Computed values

| crystal | symmetry | case | method | relative energy of the most stable configuration found at 5.67 Å separation (q = -2, closest pair set to zero) [eV] |
|---|---|---|---|---|
| zinc-blende GaAs | F4̄3m, cubic | defect pair of B at the Ga position and Cu at the Ga position | r2SCAN | 0.03 |